DFT results

When Rh on Si's site in 3C-SiC (space group F-43m) is calculated with DD-RSH-CAM (remark: a lower state may be missing; a further charge may be stable), the maximum stable charge state is 1 e and the lowest thermodynamically stable charge state is -1 e.

When Zr_In in zincblende indium antimonide (space group F-43m, no. 216) is calculated with r2SCAN+rVV10 with HSE06 band edges (remark: this method missed its lab check), the maximum stable charge state is 1 e and the lowest thermodynamically stable charge state is 0.00 e.

When P on N's site in GaAl7N8 (space group Cm) (an ordered alloy, on the 2a site with 3 Al + 1 Ga neighbours at a mean 1.91 Å) is calculated with DD-RSH-CAM (remark: a further charge may be stable), the maximum stable charge state is 6 e and the lowest thermodynamically stable charge state is 0.00 e.

When Na_Si in α-quartz silica is calculated with r2SCAN with HSE06 band edges, the maximum stable charge state is 3 e and the lowest thermodynamically stable charge state is -3 e.